Computed values

Calculations on [Ba(HO2)(H2O)8]+ in aqueous media (capped square antiprismatic, singlet, ligand bound by 1 OH, protonated at coordinated O; ligand, in any protonation state: peroxide) with ωB97M-V/SMD//B3LYP-D4 with no outer waters yield an IAO charge on Ba of 1.82 e, an IAO-derived net charge of bound HO2 of -0.73 e, an average IAO charge per water ligand of -0.01 e and a most positive H atomic charge (IAO) of 0.422 e.